Calculated properties

With scalar-relativistic CCSD(T), we obtain for the isolated neutral Xe–Hg diatomic system (lowest state found, impact parameter b = 0, vs. Ecm) (remark: not checked against measurements) a distance of closest approach (at 1000 eV) of 0.786 Å and a distance of closest approach (at 3000 eV) of 0.576 Å. Calculations on dicarbonyl(cyclopentadienyl)(ethyl)ruthenium adsorbed on a full inhibitor layer of acetylacetone (enol) (bound by Hacac + NH2* → C5H7O2* + NH3; 3.4 per nm²) on amorphous Si3N4 with surface densities of 4.3 NH2 and 4.3 NH per nm² (simulation cell cross-section 1.16 nm²) with rev-vdW-DF2//r2SCAN+rVV10 (remark: not checked against measurements; one patch of a glass that a learned potential made; the slab has a lower form) yield a molecular adsorption energy (negative if bound) of -0.58 eV. With ωB97M-V//ωB97X-D3(BJ), we obtain for the gas-phase dissociative ionization e⁻ + ZrF4(PMe3) → ZrF4 + PMe3⁺ + 2 e⁻ (remark: not checked against measurements) a thermochemical threshold energy at 0 K of 8.62 eV. With ωB97M(2) with measured sublimation enthalpies, we obtain for the reaction Ru(cod)(CO)3(g) + 8 O2(g) → Ru(s) + 8 CO2(g) + 3 CO(g) + 6 H2(g) (cod: 1,5-cyclooctadiene) (remark: the same calculation in ωB97M-V missed its lab check) a reaction enthalpy at 298 K of -31.08 eV. With optB88-vdW//rev-vdW-DF2, we obtain for the reaction H2* + Cl* → HCl* + H* on Ru/Si-terminated CsCl-type RuSi(110) (remark: not checked against measurements) a reaction energy (each species adsorbed separately) of 0.60 eV. With HSE06 (partly with r2SCAN force constants) + Boltzmann transport (3- and 4-phonon and isotope scattering), we obtain for cassiterite (SnO2) (at 300 K within the relaxation time approximation) a phonon mean free path (below which 10% of the heat is carried) of 13 nm, a phonon mean free path (below which 50% of the heat is carried) of 83 nm and a phonon mean free path (below which 90% of the heat is carried) of 1400 nm. Calculations on the reaction O-H* + MoOCl4 → O-MoOCl3* + HCl at a full inhibitor layer of ethanol (bound by EtOH + OH* → C2H5O* + H2O; 3.4 per nm²), less one molecule per cell, on a-SiO2 (4.1 OH/nm²) (simulation cell cross-section 1.45 nm²) with HSE06-D3(BJ)//r2SCAN+rVV10 (remark: not checked against measurements; one patch of a glass that a learned potential made; the separated products may be too high; the slab has a lower form) yield a reaction energy (from the separated reactants to the separated products) of -0.12 eV. With rev-vdW-DF2, we obtain for an ordered monolayer of the sulfonic acid C6H6O3S (R-SO3H → RSO3* + ½ H2, R = phenyl) on pristine W(110) (Γ = 4.72 molecules nm⁻², 2/cell) (remark: this kind of calculation missed its lab check; such changes were mostly too negative) a change in work function on coating of -3.23 eV. Calculations on polar orthorhombic (Pca21) Hf0.5Zr0.5O2 with Al on 12.5% of the cation sites and Ta on 12.5% of the cation sites (stress-free, one quasi-random Hf12Zr12Al4Ta4O64 cell, uniform polarization reversal with oxygen crossing the cation planes, through Pbcm) with DFT (LDA) (remark: not checked against measurements) yield a switching barrier of 130.5 meV per formula unit, an energy of the reversed state relative to the start, with the dopants left in place of 3.1 meV per formula unit and a spontaneous polarization (half the charge switched along c) of 77.4 μC/cm². With r2SCAN+rVV10, we obtain for enol-Hacac adsorbed on clean GaN(10-10) (coverage 1.01 per nm², reacted: split into C5H7O2 (on Ga) and H (on N), 1 O-H bond opened) (remark: not checked against measurements; other products may be lower) a reactive adsorption energy from the gas (negative if exothermic) of -3.63 eV. With r2SCAN+rVV10, we obtain for a free-standing (110) film of 16 cation layers cut from zinc blende (F-43m) AlN (4.4 x 4.4 x 4.4 Å reference cell for hkl, uncovered surfaces) (remark: not checked against measurements) a mean cation Bader charge in cation layer 1 (counted from the surface, mean of both faces) of 2.35 e, a mean cation Bader charge in cation layer 2 (counted from the surface, mean of both faces) of 2.41 e, a mean cation Bader charge in cation layer 3 (counted from the surface, mean of both faces) of 2.40 e, a mean cation Bader charge in cation layer 4 (counted from the surface, mean of both faces) of 2.41 e, a mean cation Bader charge in cation layer 5 (counted from the surface, mean of both faces) of 2.41 e and a mean cation Bader charge in cation layer 6 (counted from the surface, mean of both faces) of 2.41 e. With HSE06 on r2SCAN geometries, we obtain for slip by 1/3[-1-123] on (11-22) in SiC [P63mc] (between atomic planes 0.99 Å apart) (remark: not checked against measurements) a unstable stacking fault energy (also relaxed sideways) of 5217 mJ/m². Calculations on SrSnO3 in its perovskite form (epitaxial (110) film, in-plane biaxial strain of -2%, orthorhombic Pnma) with r2SCAN+rVV10 (remark: not checked against measurements) yield a share of O in the valence band edge of 0.95, a share of O in the conduction band edge of 0.49, a share of Sn in the conduction band edge of 0.47 and a share of Sr in the conduction band edge of 0.05. With rev-vdW-DF2, we obtain for the CHC adsorbate on the Al/Rh-terminated RhAl(110) facet (remark: this method missed its lab check) a formation energy (against CH4(g) and H2(g)) of 3.07 eV. Calculations on IrMo3 [Pm-3n] (geometry optimized at the r²SCAN level) with PBEsol + Boltzmann transport with a constant relaxation time (remark: the same calculation in r2SCAN missed its lab check on Hall coefficients for a constant mean free path; the lattice has imaginary phonons at 295 K in one or more functionals; the mean Hall coefficient's sign depends on the scattering that is assumed) yield an ordinary weak-field Hall coefficient at 295 K (negative if electron-like) of -0.144 ×10⁻¹⁰ m³/C. With r2SCAN + a Boltzmann size-effect model, we obtain for D022 Pd3Ta ((111) surface orientation, in-plane transport direction orthogonal to [1-10], no grain boundaries, purely diffuse surface scattering) (remark: not checked against measurements; its bulk resistivity comes from a calculation that missed its lab check) a square-wire resistivity at 295 K (5 nm wide) of 51.4 μΩ cm, a square-wire resistivity at 295 K (10 nm wide) of 31.5 μΩ cm and a square-wire resistivity at 295 K (20 nm wide) of 21.3 μΩ cm. Calculations on the gas-phase reaction ZnH(SiMe3) → Zn + SiHMe3 with CCSD(T)//PBE0-D3(BJ) (remark: not checked against measurements) yield a reaction enthalpy at 298 K of -14.8 kJ/mol. Calculations on the elementary step CH2CH* + * → CH2C* + H* on θ-CuAl2(001) with Al termination with rev-vdW-DF2 (remark: not checked against measurements) yield a reaction energy (each species adsorbed separately) of 0.88 eV. With PBE0-D3(BJ)/SMD//B3LYP-D4, we obtain for the Ge-H cleavage reaction between the OH⁻ anion and SiGe in aqueous media (cluster model: GeH(SiH3)(OH)-H) (3 additional explicit H₂O, etchant at 1 mol L⁻¹, associative reaction path) (remark: this method missed its lab check; the change with temperature is unreliable; rough, as its top isn't a saddle; ωB97M-V's barriers for Ge and SiGe are far above those from measured etch rates) a log10 of the Eyring rate per bond in s⁻¹ (80 °C, 1 mol/L of etchant) of -3.6. Calculations on the gas-phase ion-pair formation e⁻ + TiCpF → TiF⁺ + Cp⁻ + e⁻ with CCSD(T)//ωB97X-D3(BJ) (remark: not checked against measurements) yield a thermochemical threshold energy at 0 K of 9.81 eV. Calculations on an O atom (bonded to 3 Ga; 3.73 Å from the defect) at interstitial H (charge +1; as a hydroxyl; nearest metals Ga at 2.4 Å, Ga at 2.4 Å, Ga at 2.7 Å, Ga at 2.7 Å and Ga at 2.7 Å) in a-Ga2O3 with DFT-r2SCAN (remark: not checked against measurements; a learned potential made the glass; without the cell's charged background, about 0.2 eV higher per unit of positive charge; with the core hole its sign may differ) yield an initial-state O 1s binding-energy shift (relative to its element's mean in the defect-free film) of -0.08 eV and an initial-state O 1s binding-energy shift (relative to the same atom without the defect) of 0.36 eV. Calculations on the etch step *Ti + *OH + HF(g) → *Ti-F + H2O(g) (HF turning OH into H2O; once the site has reacted with 1 HF) on anatase TiO2(101) without adsorbates (1.16 nm^2 surface supercell) with r2SCAN+rVV10 (remark: not checked against measurements; a better way to the gas may need less) yield a desorption energy of the gaseous product of 0.87 eV. With scalar-relativistic r2SCAN, we obtain for an isolated pair of neutral Ag and Hf atoms (lowest electronic state found, the interaction energy over the bare nuclei's repulsion) (remark: not checked against measurements; lacks spin-orbit coupling, which matters here) a screening function (1.1 Å apart) of 0.00334, a screening function (1.2 Å apart) of 0.00231, a screening function (1.3 Å apart) of 0.00160, a screening function (1.4 Å apart) of 0.00109, a screening function (1.5 Å apart) of 0.000746 and a screening function (1.6 Å apart) of 0.000502. With r2SCAN+rVV10 on rescaled rev-vdW-DF2 geometries, we obtain for subsurface interstitial H under the Ni/Si-terminated NiSi(111) surface (axes b < a < c, the most weakly bound atom of an adsorbed layer of 10.4 H atoms/nm² (8 per cell), with the others left on the surface, most stable site up to 2.15 Å deep) (remark: the same calculation in rev-vdW-DF2 missed its lab check on pure metals; reference state: metastable, as a structure with two adatoms bonded lies lower) an energy relative to H on the surface of 0.51 eV. With LAK on r2SCAN geometries, we obtain for an O atom (bonded to 1 In, 2 Ga and 1 Zn; 3.28 Å from the defect) at an O vacancy (charge 0; the missing O was bonded to 3 Ga; nearest metals Ga at 1.6 Å, Ga at 1.8 Å, Ga at 2.4 Å, Zn at 2.7 Å and Ga at 3.5 Å) in amorphous oxide with a metal composition of In:Ga:Zn = 1:2:1 (remark: such values missed their lab check; a learned potential made the glass) a quadrupole coupling C_Q of ¹⁷O of 1.59 MHz. Calculations on the Sb_S defect in wurtzite CdS with r2SCAN+rVV10 (remark: the spin is unsure) yield a unpaired electrons (charge +3) of 0.0, a unpaired electrons (charge 0) of 1 and a unpaired electrons (charge -1) of 0.0. Calculations on CH2CHC(O)CHCCHC adsorbed on Rh(111) with rev-vdW-DF2 (remark: this method missed its lab check) yield a formation energy (against CH4(g), H2O(g) and H2(g)) of 6.86 eV. Calculations on the electron-induced dipolar dissociation of gaseous GaOI into I⁻ and GaO⁺ with PBE0-D3(BJ)//ωB97X-D3(BJ) (remark: not checked against measurements) yield a thermochemical threshold energy at 0 K of 9.35 eV. Calculations on the reaction Ta(N(CH3)2)3N* → Ta(N(CH3)2)3* + N* on N-terminated ε-TaN(10-11) with harmonic transition-state theory on optB88-vdW//rev-vdW-DF2 (remark: the same calculation in rev-vdW-DF2 missed its lab check on barriers; a lower path, on which other bonds change too, may exist) yield a log10 of the forward rate constant in s⁻¹ (200 °C) of -9.9, a log10 of the forward rate constant in s⁻¹ (300 °C) of -6.0, a log10 of the forward rate constant in s⁻¹ (400 °C) of -3.3 and a log10 of the backward rate constant in s⁻¹ (300 °C, per site at unit coverages) of 1.2. Calculations on P at a Co site of the [001] Σ5 (310) symmetric tilt grain boundary in C1 (CaF2-type) CoSi2 (replacing the least crowded cobalt atom, one solute atom for every 0.89 nm²) with DFT-r2SCAN (remark: not checked against measurements) yield a segregation energy from a substitutional site in bulk CoSi2 (negative if bound) of 0.40 eV. Calculations on a free-standing (110) film of 6 cation layers cut from tetragonal (P42/nmc) ZrO2 (indexed on a 3.6 × 3.6 × 5.2 Å cell, bare) with r2SCAN+rVV10 (remark: this method missed its lab check; it may have no barrier to the lower form; only metastable) yield a change from the bulk in the spacing between cation layers 1 and 2 (counted from the surface, mean of both faces) of 2.5 %, a change from the bulk in the spacing between cation layers 2 and 3 (counted from the surface, mean of both faces) of 1.2 % and a change from the bulk in the spacing between cation layers 3 and 4 (counted from the surface, mean of both faces) of 0.8 %. With DFT-PBEsol, we obtain for wurtzite-structure AlN containing 12.5 at.% calcium and 12.5 at.% hafnium relative to total cations (no applied stress, one SQS realization with cell contents Al36Ca6Hf6N48) a longitudinal sound speed along c at open circuit of 7.70 km/s.